The band of the O-H stretch of hydrogen-bonded OH bonded to Hf and Si (one mode per cell) at the reacting site after the step O-HfCl3* + H2 → O-HfHCl2* + HCl (earlier: HfCl4 binds at O-H and loses Cl as HCl) on low-cristobalite SiO2(101) (single-silanol coverage: 4.9 nm⁻²) (slab model with a cell area of 1.6 nm²) was studied in GGA-PBEsol (remark: such values missed their lab check in r2SCAN+rVV10; the product may have lower forms), where its harmonic vibrational frequency equals 3202 cm^-1.
A loss peak (mostly the O-H stretch of OH bonded to two Zr) in the infrared difference spectrum (after less before, reacting groups only, field normal to the surface, 20 cm-1 line width) of the step O-H* + SiMe3(NMe2) → O-SiMe3* + HNMe2 on (001) facet of monoclinic ZrO2 hydroxylated to 7.5 bridging OH sites per nm² (slab model with a cell area of 1.1 nm²) was studied in r2SCAN+rVV10 (remark: such values missed their lab check in r2SCAN+rVV10; the product may have lower forms), where its harmonic vibrational frequency equals 3812 cm^-1.
Within r2SCAN+rVV10, the band of the Ga-O stretch of O bonded to Ga and Si (mixed with the Si-O stretch of O bonded to Ga and Si; 2 modes per cell) at the reacting site after the step O-H* + O-SiH2(NHtBu)* → (O)2SiH2* + tBuNH2 (earlier: SiH2(NHtBu)2 binds at O-H and loses NHtBu as tBuNH2) on OH-terminated amorphous InGaZnO4 (6.9 OH nm⁻²) (slab model with a cell area of 1.2 nm²) (remark: such values missed their lab check in r2SCAN+rVV10; one small patch, and a learned potential made the glass; the product may have lower forms) is found to have a harmonic band position averaged over modes with intensities as weights of 543 cm^-1 and a harmonic vibrational frequency upon H-to-D isotopic substitution of 509 cm^-1.
Within GGA-PBEsol, the band of the symmetric Mo-O stretch of O bonded to Mo (one mode per cell) at the reacting site after the step Si-H* + MoO2Cl2 → Si-MoO2Cl* + HCl on Si(110), with one H on each top Si atom (1.3 nm² cell) (remark: another conformer than in r2SCAN+rVV10; the product may have lower forms) is found to have a harmonic vibrational frequency of 991 cm^-1.